Computed values

Formula, Symmetry, Case, Functional, Remark, Result
bare α-Al2O3(1-102), -, "etch step (*F)2(*O)(*OH)2AlF → the surface without it + AlF3(g) (AlF3 leaving; once the site has reacted with 3 HF), 1.22 nm² cell", HSE06-D3(BJ)//r²SCAN+rVV10, -, "calculated gap of the thin slab with its surface states (before the step) 5.81 eV; highest occupied level of the slab (before the step, relative to vacuum) -7.62 eV; lowest unoccupied level of the slab (before the step, relative to vacuum) -1.81 eV"
subsurface interstitial B in the ferromagnetic Ni(111) slab, -, "B: 2.1 at./nm², strongest-binding site ≤ 2.15 Å deep", rev-vdW-DF2, -, height of B above the clean surface's top atoms -0.80 Å; distance from B to the nearest Ni 1.88 Å; Bader charge of B 0.06 e; change in the slab's magnetic moment -2.3 μB
rutile (titanium(IV) oxide), -, "Ni substitutional on Ti, charge +1, spin 1/2, about C1 symmetry, nucleus: O with 1 Ni at 1.85 Å and 2 Ti at 2.19 to 2.24 Å, with the most spin", HSE06, this charge is never the stable one; the ground state is unsure, isotropic ¹⁷O hyperfine coupling a -55.7 MHz; axial ¹⁷O hyperfine coupling b (A∥ = a + 2b) -132 MHz; quadrupole coupling eQVzz/h of ¹⁷O -12.2 MHz; field-gradient asymmetry η 0.78; net spin on the atom (in its Voronoi cell) 0.913 electrons; net s spin on the atom (in its PAW sphere) 0.013 electrons
T-phase (P4mm) KNbO3 (001) layer between two grounded V (001) contacts, -, "16 cation planes thick, ending in NbO2 below and KO above, bcc V strained to fit the film, abrupt single-domain model, polarized away from the top interface, reached by spontaneous reversal from the opposite polarity, planes counted from the interface that the polarization points away from", r²SCAN+rVV10, not checked against measurements; the electrode is strained by up to 5.8%, out-of-plane polar cation-anion offset in cation plane 1 0.46 Å; out-of-plane polar cation-anion offset in cation plane 2 0.19 Å; out-of-plane polar cation-anion offset in cation plane 3 0.16 Å; out-of-plane polar cation-anion offset in cation plane 4 0.19 Å; out-of-plane polar cation-anion offset in cation plane 5 0.13 Å; out-of-plane polar cation-anion offset in cation plane 6 0.18 Å
a-Ga-Zn-O (cation ratio Ga:Zn = 2:1), -, "O atom (bonded to 2 Ga and 1 Zn; 2.69 Å from the defect) at an O vacancy with one H 4.1 Å away (charge -1; as H on metal; the missing O was bonded to 2 Ga and 1 Zn; the metals nearest to the vacant site are Zn at 1.3 Å, Ga at 1.4 Å, Ga at 2.5 Å, Ga at 3.3 Å and Ga at 3.7 Å)", r2SCAN, "not checked against measurements; a learned potential made the glass; metals trap two of the electrons; includes a lasting rearrangement of the glass; without the cell's charged background, about 0.2 eV higher per unit of positive charge; with the core hole its sign may differ", initial-state O 1s binding-energy shift (relative to its element's mean in the defect-free film) -0.34 eV; initial-state O 1s binding-energy shift (relative to the same atom without the defect) 0.29 eV
[Hf(C6H6NO6)(OH)(H2O)3] in water, -, "dodecahedral, singlet, ligand bound by 1 amine N and 3 carboxyl O; ligand, in any protonation state: nitrilotriacetate", ωB97M-V/SMD//B3LYP-D4 with no outer waters, -, intrinsic atomic orbital charge on Hf 1.70 e; intrinsic atomic orbital charge on the nitrilotriacetate ligand -1.81 e; intrinsic atomic orbital charge on the hydroxide ligand -0.48 e; mean intrinsic atomic orbital charge per water ligand 0.20 e; intrinsic atomic orbital charge on the most positive H 0.444 e
HfO2/SiO2/Si(001), -, O atom (bonded to 2 Si at 1.65 to 1.66 Å with an angle of 142°; 5.8 Å from the defect's centre; 0.1 Å into the Si from the Si/SiO2 interface at the channel's upper face) at interstitial H (charge 0; spin moment 1 μB; 1.4 Å into the amorphous SiO2 from the Si/SiO2 interface at the channel's upper face) in a stack, PBEsol ΔSCF on HSE06 geometries, atoms' shifts narrowly missed their lab check; one small model of the interface; the mean of any spin-split line; includes this model's interface dipole, core-level O 1s binding-energy shift (relative to the mean line inside the amorphous SiO2 on the channel's upper face without the defect) -1.01 eV
α-cristobalite SiO2(101) with a single-silanol density of 4.9 nm⁻², -, "band of the O-H stretch of weakly hydrogen-bonded OH bonded to Si (the lower in wavenumber of 2 such; one mode per cell) at the reacting site before the step Hf-O-H* + AlMe3 → Hf-O-AlMe2* + CH4 (earlier: HfCl4 binds at O-H and loses Cl as HCl, then H2O replaces the grafted group's Cl with OH, releasing HCl (three times)), 1.6 nm² per periodic cell", r²SCAN+rVV10, such values missed their lab check in r2SCAN+rVV10, harmonic wavenumber 3683 cm-1; harmonic wavenumber with D in place of H 2683 cm-1
"GaAs(110):OH,H (one OH per top Ga, one H per top As)", -, "etch step *Ga + *AsH + HF(g) + NH3(g) → *Ga-F + *AsH-H + NH3(g) (HF splitting its H-F bond over Ga and AsH, with NH3 as the proton's relay), 1.35 nm² slab cell", r²SCAN+rVV10, "not checked against measurements; a better way to the gas may need less; other bonds change too; the surface is metastable, as it has a lower form", desorption energy of the gaseous product 0.78 eV
amorphous Ga-Zn oxide (Ga:Zn = 1:2), -, "Zn atom (bonded to 4 O and 1 H; to 4 O without the defect; 1.30 Å from the defect) at an O vacancy holding one H (charge -1; as H on metal; the missing O was bonded to 1 Ga and 2 Zn; nearest metals Zn at 1.3 Å, Zn at 2.0 Å, Ga at 2.7 Å, Ga at 3.2 Å and Ga at 3.4 Å)", r2SCAN, "such values missed their lab check; a learned potential made the glass; metals trap two of the electrons, and in HSE06 such forms are almost never as stable as charge +1", quadrupole coupling C_Q of ⁶⁷Zn -8.1 MHz; field-gradient asymmetry η 0.14
2H-MoS2, P63/mmc, Sn on Mo's site, DD-RSH-CAM, -, transition level below conduction band (-1/-2) 0.44 eV
gaseous CrOCl4, -, name: tetrachlorooxochromium, G0W0@ωB97X-D3(BJ)//ωB97X-D3(BJ), not checked against measurements; spin-contaminated, "binding energy of occupied level 13 (counted from the highest, with levels of like energy grouped) 13.8 eV; binding energy of occupied level 14 (counted from the highest, with levels of like energy grouped) 13.9 eV; binding energy of occupied level 15 (counted from the highest, with levels of like energy grouped) 14.0 eV; binding energy of occupied level 16 (counted from the highest, with levels of like energy grouped) 14.6 eV; binding energy of occupied level 17 (counted from the highest, with levels of like energy grouped) 14.7 eV; binding energy of occupied level 18 (counted from the highest, with levels of like energy grouped) 14.8 eV"
ferroelectric orthorhombic hafnium(IV) oxide, -, "Sr–vacancy complex (Sr_Hf–V_O), charge +1, spin 1/2, on the O site with 3 Hf at a mean 2.10 Å, about C1 symmetry, nucleus: Hf with 8 O at 2.05 to 2.81 Å, 2.81 Å from the atom with the most spin", PBEsol on HSE06 geometries, this charge is never the stable one; the electron may be partly the host's own; the isotropic part lacks core polarization, isotropic ¹⁷⁷Hf hyperfine coupling a -7.32 MHz; axial ¹⁷⁷Hf hyperfine coupling b (A∥ = a + 2b) -0.26 MHz
Hf(HCl)(NH2)Cl(ads) on HfN(100) with Hf/N termination, -, -, optB88-vdW//rev-vdW-DF2, "the same calculation in rev-vdW-DF2 missed its lab check; some starts fell apart, so it may be short-lived", "formation energy (against Hf(s), HCl(g), NH3(g) and H2(g)) -4.03 eV"
Cl2 + SiH(SiH3)3 reaction yielding HCl + SiCl(SiH3)3 in water, -, "1 M undissociated species in pure water, implicit solvent only", ωB97M-V/C-PCM//B3LYP-D4, checked against only a few measurements, Gibbs energy of reaction at 25 °C -266.5 kJ/mol
"initially bare rutile GeO2(110), after replacing 2.8 O per nm² by 2 Br each", -, "removal of one surface atom as GeBr4(g), 1.07 nm² cell", rev-vdW-DF2//r²SCAN+rVV10, not checked against measurements; an upper bound; sensitive to the slab's thickness, "removal energy (at the easiest site found, with any ligands taken from the surface) 1.60 eV"
non-crystalline In–Ga–Zn oxide with [In]:[Ga]:[Zn] = 2:3:1, -, "O atom (bonded to 1 In and 2 Ga at 1.86 to 2.24 Å), quenched, defect-free, sample ID 4", LAK on r²SCAN geometries, such values missed their lab check; a learned potential made the glass, quadrupole coupling C_Q of ¹⁷O 5.36 MHz
alpha-germanium, -, "vanadium in an interstitial position, at the measured lattice, charge +2, spin 3/2, about Td symmetry, nucleus: Ge with 4 Ge at 2.44 to 2.45 Å, 6.19 Å from the atom with the most spin, mean of 12 alike", r²SCAN on HSE06 geometries, the isotropic part lacks core polarization, isotropic ⁷³Ge hyperfine coupling a -0.76 MHz; axial ⁷³Ge hyperfine coupling b (A∥ = a + 2b) -0.03 MHz
reaction chd* → cyclo[CH2CHCHCHCHCH]* + H* on Ru(0001) precovered with 1.9 chd per nm², -, "1.59 nm² cell, chd: 1,3-cyclohexadiene", optB88-vdW//rev-vdW-DF2, the same calculation in rev-vdW-DF2 missed its lab check on clean surfaces' barriers; the clean surface's cell may differ in width, "energy of the transition state less that on the clean surface, both relative to the gas 0.45 eV"
surface reaction Mo(NH3)(PF3)2(ads) → Mo(NH3)(PF3)(ads) + PF3(ads) on Mo/N-terminated β-Mo2N(001), -, -, harmonic transition-state theory on optB88-vdW//rev-vdW-DF2, "the same calculation in rev-vdW-DF2 missed its lab check on barriers; the path may rise further; only an estimate, as no saddle converged; further bonds break past the saddle", "log10 of the forward rate constant in s⁻¹ (200 °C) 8.0; log10 of the forward rate constant in s⁻¹ (300 °C) 9.2; log10 of the forward rate constant in s⁻¹ (400 °C) 10.0; log10 of the backward rate constant in s⁻¹ (300 °C, per site at unit coverages) 13.1"
(0001)-oriented β-Si3N4 with surface concentrations of 6.0 × 10¹⁴ OH/cm² and 6.0 × 10¹⁴ NH/cm², -, "N atom (in C11H24N3Zr; bonded to H, 2 C and Zr) of reacted ZrCp(NMe2)3 (turned into C11H24N3Zr (with H from the slab, on O)), 0.67 nm⁻² coverage", PBEsol ΔSCF on r²SCAN+rVV10 geometries, "its lab check passed, but had no case like this; the surface is metastable, as it has a lower form; other products may be lower", "core-level N 1s binding energy (from the vacuum level of the adsorbate-free surface, calibrated to one measured line) 405.14 eV; core-level N 1s binding-energy shift (relative to the substrate's own line) 2.23 eV"
pristine W(110), -, "C atom (in C4O4W; bonded to O and W, and to 3 W of the surface; one of 2 alike) of the adsorbed product of the step W(CO)5* → W(CO)4* + CO* (earlier: W(CO)6 dissociates at its bond to CO), 0.88 nm⁻² coverage", RPBE ΔSCF on r²SCAN+rVV10 geometries, "its lab check passed, but had no case like this; the product may have lower forms", "core-level C 1s binding energy (from the Fermi level, calibrated to one measured line) 284.38 eV"
otherwise uncovered (110) surface of InAs, -, "reaction C2H5* + H* → C2H6(g) (recombinative desorption) at two top atoms that face each other across a trough (In-C2H5 and As-H), in-plane supercell area 1.57 nm²", r²SCAN+rVV10, this method missed its lab check on barriers, activation barrier 0.84 eV; reverse barrier (from the adsorbed products) 1.93 eV
hexagonal lanthanum sesquioxide, No. 164, "Cr substitutional on La, charge -1, spin 2, about C1 symmetry, nucleus: O with 1 Cr at 2.11 Å and 5 La at 2.67 to 2.97 Å, 2.11 Å from the atom with the most spin", DD-PBE0 on HSE06 geometries, -, isotropic ¹⁷O hyperfine coupling a 0.86 MHz; axial ¹⁷O hyperfine coupling b (A∥ = a + 2b) 1.35 MHz; quadrupole coupling eQVzz/h of ¹⁷O -1.96 MHz; net spin on the atom (in its Voronoi cell) 0.031 electrons